gas-phase ion-pair formation e⁻ + SnMe3(OH) → SnMe3⁺ + OH⁻ + e⁻; CCSD(T)//ωB97X-D3(BJ) (remark: not checked against measurements); thermochemical threshold energy at 0 K: 8.74 eV
gas-phase dissociative ionization e⁻ + SiH3(iBu) → SiH2(iBu) + H⁺ + 2 e⁻; B2GP-PLYP-D3(BJ)//ωB97X-D3(BJ) (remark: not checked against measurements); thermochemical threshold energy at 0 K: 17.40 eV
electron-impact polar dissociation of Ga(CF3) gas to CF3⁻ + Ga⁺; B2GP-PLYP-D3(BJ)//ωB97X-D3(BJ) (remark: not checked against measurements); thermochemical threshold energy at 0 K: 7.04 eV
gas-phase dissociative electron attachment e⁻ + B(OiPr)3 → B(OiPr)2 + OiPr⁻; B2GP-PLYP-D3(BJ)//ωB97X-D3(BJ) (remark: not checked against measurements); thermochemical threshold energy at 0 K: 4.05 eV
the gas-phase dissociative ionization e⁻ + PtOBr2 → PtOBr⁺ + Br + 2 e⁻; PBE0-D3(BJ)//ωB97X-D3(BJ) (remark: not checked against measurements; a ground state's spin is unsure); thermochemical threshold energy at 0 K: 11.97 eV
electron-attachment-induced fragmentation of vapor-phase PH2(CF3) into PH(CF3)⁻ and neutral H; CCSD(T)//ωB97X-D3(BJ) (remark: not checked against measurements); thermochemical threshold energy at 0 K: 1.43 eV
the gas-phase dissociative ionization e⁻ + GeCl4(NMe3) → GeCl4 + NMe3⁺ + 2 e⁻; B2GP-PLYP-D3(BJ)//ωB97X-D3(BJ) (remark: not checked against measurements); thermochemical threshold energy at 0 K: 8.00 eV
gas-phase dissociative electron attachment e⁻ + InMeCl2 → InMeCl⁻ + Cl; r2SCAN-D4//ωB97X-D3(BJ) (remark: not checked against measurements); thermochemical threshold energy at 0 K: 1.89 eV
gas-phase electron-impact dissociative ionization e + Mo(OAc)3 → Mo(OAc)2⁺ + OAc + 2e; ωB97M-V//ωB97X-D3(BJ) (remark: not checked against measurements); thermochemical threshold energy at 0 K: 11.57 eV
gas-phase dissociative electron attachment e⁻ + SnMe2(iPr) → SnMe2 + iPr⁻; B2GP-PLYP-D3(BJ)//ωB97X-D3(BJ) (remark: not checked against measurements); thermochemical threshold energy at 0 K: 1.65 eV
electron-attachment-induced fragmentation of vapor-phase HfHF3 into HfF3⁻ and neutral H; r2SCAN-D4//ωB97X-D3(BJ) (remark: not checked against measurements); thermochemical threshold energy at 0 K: 2.27 eV
gas-phase dissociative electron attachment e⁻ + SiH3(NMe2) → SiH2(NMe2)⁻ + H; B2GP-PLYP-D3(BJ)//ωB97X-D3(BJ) (remark: not checked against measurements); thermochemical threshold energy at 0 K: 2.70 eV
gas-phase ion-pair formation e⁻ + SiEt2Cl2 → SiEtCl2⁻ + C2H5⁺ + e⁻; CCSD(T)//ωB97X-D3(BJ) (remark: not checked against measurements); thermochemical threshold energy at 0 K: 9.71 eV
the gas-phase dissociative electron attachment e⁻ + GaF3(thf) → GaF3⁻ + THF, thf: tetrahydrofuran; B2GP-PLYP-D3(BJ)//ωB97X-D3(BJ) (remark: not checked against measurements); thermochemical threshold energy at 0 K: -0.31 eV
the gas-phase dissociative electron attachment e⁻ + SeO2(OH) → SeO(OH) + O⁻; B2GP-PLYP-D3(BJ)//ωB97X-D3(BJ) (remark: not checked against measurements); thermochemical threshold energy at 0 K: 1.06 eV
the gas-phase dissociative electron attachment e⁻ + GeCl2(NMe2)2 → GeCl2(NMe2)⁻ + NMe2; B2GP-PLYP-D3(BJ)//ωB97X-D3(BJ) (remark: not checked against measurements); thermochemical threshold energy at 0 K: 0.07 eV